compound & symmetry & system & theory & result \\
\hline
monoclinic YAl$_3$N$_4$ & Cm & substitutional Mn impurity at the Y site, alloy with ordered site occupancies & r2SCAN meta-GGA & d_min(Mn–N), q = +2 1.77 angstrom; Δr(Mn) from the lattice site, q = +2 0.02 angstrom; d_min(Mn–N), q = +1 1.85 angstrom; Δr(Mn) from the lattice site, q = +1 0.02 angstrom; d_min(Mn–N), q = 0 1.89 angstrom; Δr(Mn) from the lattice site, q = 0 0.04 angstrom \\
wurtzite aluminum nitride & P63mc & Mn_Al & r2SCAN meta-GGA & d_min(Mn–N), q = -1 2.06 angstrom; Δr(Mn) from the lattice site, q = -1 0.02 angstrom \\
ordered In0.125Al0.875N & Cm & Mn_Al, ordered alloy, Wyckoff position 4b, coordinated by 4 N at an average distance of 1.90 Å & DD-RSH-CAM & d_min(Mn–N), q = -1 2.09 angstrom; Δr(Mn) from the lattice site, q = -1 0.03 angstrom \\